Simulation summary

With DFT-HSE06, we obtain for Sb2CrO2S3 (I4/mmm) (spins alternating (101) planes) a density of states within about 0.4 eV of the Fermi level of 0.295 states/eV per atom and a largest spin moment on one atom of 2.875 μB.

Calculations on trigonal AgNiB2F8 (P-3m1) with vdW-DF-C09 (remark: doubtful: the average over energy may be far from the value at the Fermi level itself, and can even change the other way) yield a density of states within about 0.4 eV of the Fermi level of 0.288 states/eV per atom.

Calculations on hexagonal copper(II) sulphide with DFT-HSE06 yield a density of states within about 0.4 eV of the Fermi level of 0.235 states/eV per atom.

Calculations on monoclinic ordered Hf2.5Ti1.5W3 (Pm) with DFT-PBEsol yield a density of states within about 0.4 eV of the Fermi level of 1.295 states/eV per atom.